Ti5C4N (space group R-3m), P substituting for C (site 2 of 2), 1 in 16 by HSE12 -> electronic density of states near the Fermi level (within about 0.4 eV) 0.172 states/eV per atom
Al2V5C3 (space group R-3m, #166), point defect v_Al[0], 40-atom cell by optPBE-vdW -> electronic density of states near the Fermi level (within about 0.4 eV) 0.591 states/eV per atom
Nb4Ta8Si4C15P (space group P3m1, #156) by OFR2 -> electronic density of states near the Fermi level (within about 0.4 eV) 0.383 states/eV per atom
Ga10PdSr2 (space group I4/mmm, #139), point defect Ba_Sr, 1 in 4 by DFT-LDA -> electronic density of states near the Fermi level (within about 0.4 eV) 0.299 states/eV per atom
TaW3Mo4 (space group Pmmm), V substituting for Mo (next to 8 W), 1 in 16 by HSE06 hybrid DFT -> electronic density of states near the Fermi level (within about 0.4 eV) 0.370 states/eV per atom
ordered WTe0.25S1.75 (space group Pm, #6) by vdW-DF2 -> electronic density of states near the Fermi level (within about 0.4 eV) 0.259 states/eV per atom
In2AgAu6Sb (space group Cm, #8), point defect V_Au[0] (next to 1 Ag, 5 Au, 3 In and 1 Sb), 30-atom cell by HSEsol -> electronic density of states near the Fermi level (within about 0.4 eV) 0.275 states/eV per atom
WV8 (space group I4/mmm, #139), point defect Cr_V (14-fold site), 1 in 24 by r2SCAN+rVV10 -> electronic density of states near the Fermi level (within about 0.4 eV) 1.357 states/eV per atom
Sc2CuAl (space group P4/mmm), Zr substituting for Sc, 12.5% Zr by DFT (PBEsol) -> electronic density of states near the Fermi level (within about 0.4 eV) 0.759 states/eV per atom
AlWTi2 (space group Fm-3m, #225) by HSE06 hybrid DFT -> electronic density of states near the Fermi level (within about 0.4 eV) 0.507 states/eV per atom
Sc3PtNi2 (space group P4/mmm), Zr substituting for Sc (8-fold site), 1 in 12 by DFT (PBEsol) -> electronic density of states near the Fermi level (within about 0.4 eV) 0.699 states/eV per atom
AlFeMnMoV (space group R3m, #160), neutral antisite vanadium on the Al sublattice, 35-atom cell by r2SCAN+rVV10 -> electronic density of states near the Fermi level (within about 0.4 eV) 0.603 states/eV per atom
GaLa3O (space group Pm-3m, #221) by HSE06 hybrid DFT -> electronic density of states near the Fermi level (within about 0.4 eV) 0.499 states/eV per atom
V2CGe (space group R3m, #160), point defect v_V[0] (site 1 of 2), 28-atom cell by TM -> electronic density of states near the Fermi level (within about 0.4 eV) 0.579 states/eV per atom
AgBiSb2Te4 (space group I4/mmm) by HSE06 hybrid DFT -> electronic density of states near the Fermi level (within about 0.4 eV) 0.393 states/eV per atom
CoNb4Ta4 (space group I4/mmm, #139) by DFT (PBEsol) -> electronic density of states near the Fermi level (within about 0.4 eV) 1.005 states/eV per atom, enthalpy of mixing ΔH_mix from the I4/mmm end members Ta8Co and Nb8Co 23.52 meV/atom
Zn6CaSr5 (space group C2/m, #12), point defect La_Sr (site 3 of 3), 1 in 15 by WC -> electronic density of states near the Fermi level (within about 0.4 eV) 0.643 states/eV per atom
Ni2Co7Fe (space group P3m1, #156), point defect Ru_Co (site 2 of 7), 14.3% Ru by HSE12s -> electronic density of states near the Fermi level (within about 0.4 eV) 0.363 states/eV per atom, spin polarisation in the vicinity of the Fermi level -34.95 %, net magnetic moment of the simulation cell (spin only) 20 μ_B, highest spin moment of any atom 3.466 μ_B
ordered TaWS1.5Se2.5 (space group P3m1, #156), point defect Se_W[0] (site 1 of 2), 48-atom cell by r2SCAN-L -> electronic density of states near the Fermi level (within about 0.4 eV) 0.411 states/eV per atom
AgPd6Pt (space group Fm-3m, #225), point defect Fe_Pd, 1 in 24 by r2SCAN meta-GGA (remark: doubtful: the cells may be in different spin or electronic states, so their differences needn't come from the stated change) -> electronic density of states near the Fermi level (within about 0.4 eV) 1.040 states/eV per atom
Al2Co4NbTi (space group P-4m2, #115), point defect Al_Ti[0], 32-atom cell by DFT (PBEsol) -> electronic density of states near the Fermi level (within about 0.4 eV) 0.775 states/eV per atom
Sc6AsS5 (space group C2/m, #12) by DFT (PBEsol) -> electronic density of states near the Fermi level (within about 0.4 eV) 0.468 states/eV per atom
Ti3S (space group Cmcm, #63), point defect Cl_S, 1 in 6 by HSE06 hybrid DFT -> electronic density of states near the Fermi level (within about 0.4 eV) 0.504 states/eV per atom
SnTi2 (space group P6_3/mmc, #194), point defect Co_Sn, 1 in 12 by HSE06 hybrid DFT -> electronic density of states near the Fermi level (within about 0.4 eV) 0.637 states/eV per atom